DFT results

With transition-state theory on optB88-vdW//r²SCAN+rVV10 (no better than guessing on published processes), we obtain for the initial uptake of (tert-butyl)phosphine with no inhibitor on bare Si(100), with buckled dimers (p(2×2)) versus amorphous Si2N2O with 1.7 NH2, 3.4 OH and 3.4 NH per nm² (precursor partial pressure 10 Pa) (remark: r2SCAN+rVV10 missed its lab check on sticking probabilities; first steps on ideal surfaces, not a film's selectivity; one patch of a glass that a learned potential made; the limits are for a further step that takes 1 s or no time; the slab has a lower form; this approach missed its lab check on selectivity; uptake on bare Si may be too low) a lower-bound log10 uptake selectivity (rate on bare Si over rate on Si$_2$N$_2$O) at 400 °C of 13.0, a lower-bound log10 uptake selectivity (rate on bare Si over rate on Si$_2$N$_2$O) at 500 °C of 9.8, a lower-bound log10 uptake selectivity (rate on bare Si over rate on Si$_2$N$_2$O) at 600 °C of 8.7, an upper-bound log10 relative uptake rate on clean, unpassivated Si with respect to Si$_2$N$_2$O at 400 °C of 15.2, an upper-bound log10 relative uptake rate on clean, unpassivated Si with respect to Si$_2$N$_2$O at 500 °C of 15.4 and an upper-bound log10 relative uptake rate on clean, unpassivated Si with respect to Si$_2$N$_2$O at 600 °C of 14.2.